Calculated properties

Within r2SCAN meta-GGA, the (10-1) Rh16Pt7Ge surface in Cm is found to have a specific surface energy of 2.4 J/m².

Within r²SCAN+rVV10, the (100) Tl6SnBr8 surface in Fm-3m is found to have a specific surface energy of 0.2 J/m².

Within r2SCAN meta-GGA, the (107) La3Cu2 surface in I4/mmm is found to have a specific surface energy of 0.8 J/m².

Within r2SCAN meta-GGA, the (101) surface of Co4Pt in I4/m is found to have a specific surface energy of 2.2 J/m².

Within r2SCAN meta-GGA, the (021) Ti2TcSi6 surface in C222 is found to have a specific surface energy of 1.9 J/m².

The (210) surface of Ni3CuN in Pm-3m was studied in r2SCAN meta-GGA, where its specific surface energy equals 2.0 J/m².

Within r²SCAN+rVV10, the (100) surface of B2 RhGa in Pm-3m is found to have a specific surface energy of 1.9 J/m².

The (110) surface of MgCd3Te4 in I-42m was studied in r²SCAN+rVV10, where its specific surface energy equals 0.4 J/m².